With r²SCAN+D3(BJ), we obtain for zirconium molybdenum sulfide (ZrMoS4) (Pmmn) ([100] axis strained uniaxially by +3.6%) a cell volume per atom of 20 Å³ per atom.